Simulation summary

compound  symmetry  system  functional  remark  result
BaZn  Cmcm, No. 63  -  DFT-HSE06  -  N(E) within ~0.4 eV of E_F 0.757 states/eV per atom
NbWNiAl3  R3m  -  DFT-HSE06  -  volume 14.1 Å3/atom
ordered PbGe0.5Sn0.5  P3m1, No. 156  -  DFT-r2SCAN  -  ρ_calc 7.136 g cm⁻³; mean distance to the closest neighbouring atom 2.790 Å; cell parameter a 4.614 Å; unit cell dimension c 15.29 Å; Pb-site bond length averaged over the 4 nearest neighbours 2.855 Å
CsRbMg2Bi2  P4mm, No. 99  -  DFT-PBEsol  -  ω_max(Γ) of the simulation cell 239.6 cm⁻¹; excess enthalpy over a mechanical mixture of P4/nmm CsMgBi and P4/nmm RbMgBi 2.657 meV atom⁻¹
CsLiCdS2  I-4m2, No. 119  -  PET-OMat-S (machine-learned potential)  without LO-TO splitting  maximum zone-center phonon frequency (no LO-TO splitting) 302 cm⁻¹
SrNiTeO6  P312, No. 149  -  DFT-PBEsol  -  reciprocal of the direction-averaged inverse hole effective mass 3.231 m_0; Voigt–Reuss–Hill shear modulus 50.99 GPa; VRH-averaged elastic modulus E 132.0 GPa; elastic stiffness coefficient c11 226.0 GPa; elastic stiffness coefficient c12 96.57 GPa
VIn3O4Cl4  Fmm2, No. 42  -  HSE06+D3(BJ)  doubtful  average electron effective mass 3.17 m_0
La3ZnN  P4/mmm  -  HSE03  -  volume 24.8 Å3/atom
Mn2OsC6As6  P-31m  -  mBEEF  doubtful: it includes the strain energy of another functional's geometry  enthalpy of formation 1.13 eV atom⁻¹
Ni2AgGa  I4/mmm, No. 139  -  DFT-HSE06  -  N(E) within ~0.2 eV of E_F 0.244 states/eV per atom; average electron speed at the Fermi level 9.783 10⁵ m/s
ZnPt2Si2  C2/m, No. 12  -  HSE12  -  volume 15.9 Å3/atom
BaMgOPo  P63mc  +3% biaxial strain in the (0001) plane, other dimensions held  HLE17  -  theoretical energy band gap 2.66 eV
YNaOS  R-3m  -  GAM  -  theoretical energy band gap 3.23 eV
Ti3Mo2WB6  C2, No. 5  -  rev-vdW-DF2  doubtful: it includes the strain energy of another functional's geometry  enthalpy of formation -0.82 eV atom⁻¹
NaAgGa2Te4  I-4, No. 82  -  TPSSh  doubtful: the cell and its end members may not have kept one structure  excess enthalpy over a mechanical mixture of I-42d AgGaTe2 and I-42d NaGaTe2 22.09 meV atom⁻¹
wolframite-type GaNbO4  -  -  SevenNet-l3i5 (machine-learned potential)  -  B_0 185 GPa